First-principles data

| formula | system | method | remark | result |
|---|---|---|---|---|
| Au_4 cluster on Ru(0001) with a 1/4 ML (2×2) O overlayer in hcp hollow sites | most stable isomer not lying flat on the surface | r2SCAN+rVV10 | the slab's magnetism may be an artefact | shortest Au-Au bond length in the cluster 2.67 Å; minimum distance to surface Ru atoms 2.67 Å; q<sub>B</sub>(cluster) -0.47 e; cluster-projected net spin moment, Hirshfeld scheme 0.0 μB; E<sub>adh</sub> (vs. isolated cluster at its as-adsorbed geometry, positive if bound) 7.75 eV |
| 2-atom Au cluster on bare distorted cubic TaN(100) | most stable isomer not lying flat on the surface | PBEsol | the heaped form may be barely stable, or a saddle; a soft, vacancy-free slab, unlike the real crystal | shortest Au-Au bond length in the cluster 2.54 Å; minimum distance to surface Ta atoms 2.74 Å; q<sub>B</sub>(cluster) -0.75 e; cluster-projected net spin moment, Hirshfeld scheme 0.0 μB; E<sub>adh</sub> (vs. isolated cluster at its as-adsorbed geometry, positive if bound) 2.50 eV |
| Au_3 cluster on the clean α-Al<sub>2</sub>O<sub>3</sub>(0001) surface | energetically best arrangement flat on the substrate | r2SCAN+rVV10 | the flat form isn't level | shortest Au-Au bond length in the cluster 2.56 Å; minimum distance to surface O atoms 2.24 Å; q<sub>B</sub>(cluster) -0.31 e; cluster-projected net spin moment, Hirshfeld scheme 0.7 μB; E<sub>adh</sub> (vs. isolated cluster at its as-adsorbed geometry, positive if bound) 3.24 eV |
| 2-atom Au nucleus on a Mo(110) substrate | most stable isomer not lying flat on the surface | r2SCAN+rVV10 | the heaped form may be barely stable, or a saddle | shortest Au-Au bond length in the cluster 2.51 Å; minimum distance to surface Mo atoms 2.64 Å; q<sub>B</sub>(cluster) -0.77 e; cluster-projected net spin moment, Hirshfeld scheme 0.0 μB; E<sub>adh</sub> (vs. isolated cluster at its as-adsorbed geometry, positive if bound) 3.73 eV |